At the r2SCAN with semicore states level, an O atom (bonded to 3 In and 1 Zn at 2.06 to 2.30 Å) (the higher in coupling of 2 such) in amorphous InGaZnO₄ generated with a cooling rate of 270 K/ps (quenched structure 4, no defects) (remark: such values missed their lab check; a learned potential made the glass) shows a nuclear quadrupole coupling constant C_Q of ¹⁷O of 1.90 MHz.
According to LAK on r2SCAN geometries, an O atom (bonded to 3 Ga; 3.86 Å from the defect) at interstitial H (charge +1; as a hydroxyl; nearest metals Ga at 2.5 Å, Ga at 2.7 Å, In at 2.7 Å, In at 2.7 Å and Ga at 2.8 Å) in amorphous In-Ga-O with In:Ga = 1:1 (remark: such values missed their lab check; a learned potential made the glass) has a nuclear quadrupole coupling constant C_Q of ¹⁷O of 6.27 MHz.
According to LAK on r2SCAN geometries, an O atom (bonded to 1 In, 1 Ga and 2 Zn; 3.91 Å from the defect) at an O vacancy holding two H (charge 0; as two H on metals; the missing O was bonded to 4 In; nearest metals In at 1.9 Å, In at 2.2 Å, In at 2.4 Å, In at 2.4 Å and Ga at 3.4 Å) in non-crystalline In–Ga–Zn oxide with [In]:[Ga]:[Zn] = 3:1:2 (remark: such values missed their lab check; a learned potential made the glass) has a nuclear quadrupole coupling constant C_Q of ¹⁷O of -2.38 MHz.
According to DFT (r2SCAN), an O atom (bonded to 1 In, 2 Ga and 1 Zn at 1.89 to 2.28 Å) in amorphous In-Ga-Zn oxide (In:Ga:Zn = 1:3:2) (defect-free, quenched sample 4) (remark: such values missed their lab check; a learned potential made the glass) has a nuclear quadrupole coupling constant C_Q of ¹⁷O of -2.98 MHz and a quadrupolar asymmetry parameter ηQ of 0.66.
At the HSE06 on r2SCAN geometries level, an O atom (bonded to 3 In and 1 Zn at 2.01 to 2.47 Å) in non-crystalline In–Ga–Zn oxide with [In]:[Ga]:[Zn] = 3:1:1 (quenched structure 3, no defects) (remark: such values missed their lab check; a learned potential made the glass) shows a nuclear quadrupole coupling constant C_Q of ¹⁷O of -1.99 MHz.
According to DFT (r2SCAN), an O atom (bonded to 2 In, 1 Ga and 1 Zn; 3.52 Å from the defect) at an O vacancy (charge 0; the missing O was bonded to 4 In; nearest metals In at 1.8 Å, In at 2.2 Å, In at 2.3 Å, In at 2.5 Å and In at 3.7 Å) in non-crystalline In–Ga–Zn oxide with [In]:[Ga]:[Zn] = 5:1:3 (remark: such values missed their lab check; a learned potential made the glass) has a nuclear quadrupole coupling constant C_Q of ¹⁷O of 2.16 MHz and a quadrupolar asymmetry parameter ηQ of 0.28.
According to HSE06 on r2SCAN geometries, an O atom (bonded to 3 In; 2.88 Å from the defect) at interstitial H (charge -1; as H on metal; nearest metals In at 1.9 Å, In at 2.0 Å, Ga at 3.2 Å, Ga at 3.3 Å and In at 3.3 Å) in non-crystalline In–Ga–Zn oxide with [In]:[Ga]:[Zn] = 2:1:1 (remark: such values missed their lab check; a learned potential made the glass; usually not the lowest form at this charge) has a nuclear quadrupole coupling constant C_Q of ¹⁷O of 4.32 MHz.